{"formula": "bare Cu(100) surface", "case": "ordered monolayer of the thiol C11H24OS (R-SH → RS* + ½ H2, R = 11-hydroxyundecyl), 4.51 molecules/nm², 2 per cell", "xc": "optB88-vdW on rev-vdW-DF2 geometries", "remark": "not checked against measurements; without the metal adatoms that real thiolates bind", "reaction energy per molecule (from the uncoated surface and the gas, negative if favourable) [eV]": -2.70}
{"formula": "bare W(110) surface", "case": "ordered monolayer of the thiol C8H18S (R-SH → RS* + ½ H2, R = octyl), 4.72 molecules/nm², 1 per cell", "xc": "optB88-vdW on rev-vdW-DF2 geometries", "remark": "not checked against measurements", "reaction energy per molecule (from the uncoated surface and the gas, negative if favourable) [eV]": -3.13}